Simulation summary

Bi3AlO6 in R3, -1.5% biaxial strain in the (0001) plane / PBE0@PBE / computed band gap 4.26 eV